formula	system	theory	remark	mean energy of the majority-spin W d level in the conduction band (above the valence band edge) [eV]	bottom of the majority-spin W d level in the conduction band (above the valence band edge) [eV]	top of the majority-spin W d level in the conduction band (above the valence band edge) [eV]	filling of the majority-spin W d level in the conduction band [%]	share on W of the majority-spin W d level in the conduction band [%]
tungsten-doped β-Ga2O3 (C2/m) at a doping level of 6.3×10²⁰ cm⁻³ (1.67% of the gallium sites)	periodic array of neutral dopants, site beside 6 O, at the undoped r2SCAN lattice, site symmetry m, no spin-orbit coupling	LAK on r2SCAN geometries	not checked against measurements; dopant states pin the Fermi level, so the carrier count is an estimate	3.47	3.42	3.52	96	78